Calculated properties

* TaNbAu2 (space group P4/mmm): LDA ΔEf -0.13 eV atom⁻¹
* In4PAsSb2 (space group Pmm2), +0.5% biaxial strain in the (001) plane: r²SCAN volume 31.1 Å³/atom
* La4CuGa (space group No. 123): BEEF-vdW theoretical VBM–CBM gap 0.00 eV
* cubic zinc peroxide: PET-OMat-S (machine-learned potential) volume 10.1 Å³/atom
* V3MoSi2Ge2 (space group No. 25), cell parameters taken from Ti3MoSi2Ge2: GGA-PBEsol electronic density of states near the Fermi level (within about 0.2 eV) 0.880 states/eV per atom
* Ba2TiMnSe6 (space group P-3m1), +1.5% biaxial strain in the (0001) plane: r²SCAN (remark: not the ground state) ε⊥ (normal to the (0001) plane) -0.638 %
* CaYRh2 (space group P4/mmm): OFR2 (remark: doubtful) electronic density of states near the Fermi level (within about 0.2 eV) 0.422 states/eV per atom, ⟨vF⟩ 6.114 10⁵ m/s
* BiSb3Te6 (space group No. 160): rVV10 ΔEf -0.15 eV atom⁻¹
* ordered Ga0.5Al0.5As (space group No. 8): HISS volume 22.6 Å³/atom
* Mg2Hf2AsP3 (space group Pm), at 3 GPa: HSE06 electronic density of states near the Fermi level (within about 0.2 eV) 0.104 states/eV per atom
* CrMn2Ni (space group No. 225): GGA-PBEsol (remark: doubtful) elastic stiffness c12 170.3 GPa, elastic stiffness c44 120.6 GPa, highest spin moment of any atom 2.391 μB, polycrystalline Poisson's ratio ν (Hill average) 0.362
* BaIn2Se2Te2 (space group No. 66): GGA-PBEsol (remark: doubtful) me* 0.34 m_0
* ZrRu2Ge (space group No. 225): r²SCAN (remark: doubtful: the gap is so narrow that the bands may be crossed or inverted) theoretical VBM–CBM gap 0.12 eV
* NaAgSe (space group No. 216): GGA-PBEsol (remark: without LO-TO splitting) highest Γ-point phonon frequency 211 cm-1
* BaHfP2 (space group C2/m): r²SCAN+D3(BJ)+SOC theoretical VBM–CBM gap 0.00 eV
* ordered In0.25Al0.75As0.25Sb0.75 (space group No. 156): HSE06 (remark: without LO-TO splitting) highest Γ-point phonon frequency 354 cm-1